DFT results

compound, symmetry, system, lab value, functional, remark, result
LiInSe2, P-4m2, -, LiInSe2 (Pna21): band gap 2.86 eV, LMBJ, -, calculated Eg 2.30 eV
Cd3Sn3Se2Te4, C2/m, lattice fixed to that of Pb3Sn3Se2Te4, -, DFT (PBEsol), -, lowest q = 0 optical phonon frequency ν_opt (minus sign if imaginary) -71.04 cm^-1
ordered Ga0.75Al0.25Sb, P3m1, -, -, DFT (PBEsol), -, lowest q = 0 optical phonon frequency ν_opt (minus sign if imaginary) 34.94 cm^-1; average κL at 300 K 23.91 W/m·K; phonon thermal conductivity κph in the plane normal to c at 300 K 25.09 W/m·K; c-axis lattice thermal conductivity at 300 K 21.56 W/m·K; average lattice thermal conductivity of the isotopically pure crystal at 300 K 24.37 W/m·K
TiIrCoAl, F-43m, on the lattice of HfIrCoAl, -, r2SCAN meta-GGA, -, density of electronic states g(E) within roughly 0.2 eV on either side of the Fermi level 0.294 states/eV per atom; mean Fermi velocity ⟨vF⟩ 4.451 10⁵ m/s; spin polarization around the Fermi energy 98.66 %; largest local magnetic moment (spin contribution) 1.440 μ_B
TaNbTi2C2, P3m1, -, -, MACE-MPA-0 (machine-learned potential), without LO-TO splitting, highest Γ-point phonon frequency 549 cm^-1
CsNdSe2, R-3m, on the lattice of CsNdS2, -, DFT (PBEsol), -, density of electronic states g(E) within roughly 0.2 eV on either side of the Fermi level 1.590 states/eV per atom; mean Fermi velocity ⟨vF⟩ 0.676 10⁵ m/s; spin polarization around the Fermi energy 100 %; largest local magnetic moment (spin contribution) 2.921 μ_B
MoMnFeAl, P4mm, +2.4% equibiaxial strain in (100), -, MACE-MPA-0 (machine-learned potential), without LO-TO splitting, highest Γ-point phonon frequency 271 cm^-1
LiCuZnSnS2Se2, P1, -, -, DFT-LDA, doubtful: it includes the strain energy of another functional's geometry, "E_mix (ref. Cu2ZnSnS2Se2 and Li2ZnSnS2Se2, both C2) 1.622 meV per atom"
SrScZn2Ga2, P-3m1, -, -, HSE06 hybrid DFT, -, density of electronic states g(E) within roughly 0.2 eV on either side of the Fermi level 0.329 states/eV per atom
MgAgSb, P63mc, -, -, PET-OMAD-S (machine-learned potential), without LO-TO splitting, highest Γ-point phonon frequency 194 cm^-1
VW2CN2, C2, P = 5 GPa, -, DFT (PBEsol), -, lowest q = 0 optical phonon frequency ν_opt (minus sign if imaginary) 228.2 cm^-1
CsLiAg2Br4, I222, -, -, BLYP, -, formation energy -1.30 eV per atom